{"formula": "LiNiSSe", "sg": "P3m1", "case": "(112̄0) facet, 3.5 Å thick", "xc": "PET-OMat-S (machine-learned potential)", "surface energy [J/m²]": 0.31}
{"formula": "GaAl₂PAs₂", "sg": "P3m1", "case": "(112̄0) facet, 4.0 Å thick", "xc": "PBE+D3(BJ)", "remark": "doubtful: it includes the strain energy of another functional's geometry", "surface energy [J/m²]": 0.79}
{"formula": "rock-salt indium monoselenide", "case": "(110) facet, 4.2 Å thick", "xc": "DFT-LDA", "remark": "doubtful: it includes the strain energy of another functional's geometry", "surface energy [J/m²]": 0.46}
{"formula": "AlPO4", "sg": "P21", "case": "(001) surface, 9.0 Å film", "xc": "PBE+D3", "remark": "doubtful: it includes the strain energy of another functional's geometry", "surface energy [J/m²]": 1.00}
{"formula": "ordered In₀.₄Ga₀.₆P", "sg": "Cm", "case": "(010) facet, 8.0 Å thick", "xc": "PET-MAD-S 1.6 (machine-learned potential)", "surface energy [J/m²]": 0.76}
{"formula": "CuPt-ordered GaP₀.₅As₀.₅", "sg": "R3m", "case": "(112̄0) facet, 6.0 Å thick", "xc": "PET-OMat-S+D3(BJ) (machine-learned potential)", "surface energy [J/m²]": 0.92}
{"formula": "CdIn", "sg": "P4/nmm", "case": "(110) surface, 6.7 Å film", "xc": "PW91", "surface energy [J/m²]": 0.47}
{"formula": "ordered Mg₀.₅Zn₀.₅O", "sg": "I4₁/amd", "case": "(001) facet, 4.3 Å thick", "xc": "DFT-LDA", "remark": "doubtful: it includes the strain energy of another functional's geometry", "surface energy [J/m²]": 1.24}
{"formula": "epsilon-Cu3Sn", "sg": "Pmmn", "case": "(100) surface, 4.3 Å film", "xc": "DFT (PBEsol)", "surface energy [J/m²]": 1.09}
{"formula": "PtPdGeSi", "sg": "P2₁/m", "case": "(010) facet, 3.6 Å thick", "xc": "DFT (PBEsol)", "surface energy [J/m²]": 1.20}
{"formula": "α-aluminum", "case": "(111) facet, 4.7 Å thick", "xc": "r2SCAN meta-GGA", "surface energy [J/m²]": 0.90, "expt.": "Al (Fm-3m): mean surface energy 0.98 J/m²"}
{"formula": "MnFeNi₂", "sg": "I4̄m2", "case": "(100) facet, 7.1 Å thick", "xc": "DFT (PBE)", "surface energy [J/m²]": 2.07}
{"formula": "ordered Sc₀.₅In₀.₅N", "sg": "P4/mmm", "case": "(110) facet, 4.6 Å thick", "xc": "rev-vdW-DF2", "remark": "doubtful: it includes the strain energy of another functional's geometry", "surface energy [J/m²]": 1.12}
{"formula": "PbSnTe2", "sg": "R-3m", "case": "(11-20) surface, 9.0 Å film", "xc": "WC", "remark": "doubtful: it includes the strain energy of another functional's geometry", "surface energy [J/m²]": 0.38}
{"formula": "CuInPI", "sg": "R3m", "case": "(112̄0) facet, 14.5 Å thick", "xc": "MACE-MPA-0 (machine-learned potential)", "surface energy [J/m²]": 0.29}
{"formula": "Heusler VFe₂Al", "case": "(110) facet, 8.0 Å thick", "xc": "DFT (PBEsol)", "remark": "doubtful", "surface energy [J/m²]": 3.15}